monoclinic K₂NiO₃ (potassium nickel oxide) in C2/m, no. 12 / r2SCAN / atomic volume 18.8 A^3/atom
monoclinic Lu₂Mn₃RuSi₄ (lutetium manganese ruthenium silicide) in C2/m, no. 12 / r2SCAN / atomic volume 16.0 A^3/atom